First-principles data

Q: What does DFT-PBEsol give for BaSbZn2 (P4mm) (remark: without LO-TO splitting)?
A: The maximum zone-center phonon frequency (no LO-TO splitting) is 160 cm⁻¹.